Computed values

FeNbO4 [Cmmm] / PBEsol (remark: not the ground state) / net magnetization 0.8 μ_B/atom
Fe3Ni [Fm-3m] / LDA / net magnetization 2.1 μ_B/atom
tetragonal NbFeBa2O6 [No. 123], -1.6% isotropic strain within the (110) plane / LAK / net magnetization 0.5 μ_B/atom
trigonal VWS2Se2 [No. 156] / r²SCAN+rVV10 / net magnetization 0.2 μ_B/atom
Ca2Co2Ga [C2/c] / PBE / net magnetization 0.2 μ_B/atom
Sr2CrAs2O9 [P21/m] / PBE+U / net magnetization 0.1 μ_B/atom
monoclinic CoCr3Li3O8 [No. 12] / PBE+U / net magnetization 0.1 μ_B/atom
CoAl [Pm-3m], on the lattice of CoSi / LDA / net magnetization 0.0 μ_B/atom
cubic AlMn [No. 221] / WC / net magnetization 0.9 μ_B/atom
monoclinic TiCrCN [No. 8] / PW91 / net magnetization 0.0 μ_B/atom
L12-ordered NiPt3, +0.5% isotropic strain within the (001) plane / PBE / net magnetization 0.0 μ_B/atom
trigonal Mo2Nb2Se5Te3 [No. 156] / PBE+D3(BJ) / net magnetization 0.1 μ_B/atom
CoFe2O4 [Fd-3m], at 20 GPa / optB86b-vdW / net magnetization 0.7 μ_B/atom; vs measured: CoFe2O4 (Fd-3m) at ambient pressure: saturation moment per atom 0.524 μB (extrapolated to 0 K and infinite field)
triclinic MnRb3CsO4 [No. 2] / r2SCAN / net magnetization 0.3 μ_B/atom
hcp Co [P63/mmc] / r2SCAN / net magnetization 1.7 μ_B/atom; vs measured: saturation moment per atom 1.72 μB (bulk)
rhombohedral MgB2CrO6 [No. 148] / r2SCAN / net magnetization 0.2 μ_B/atom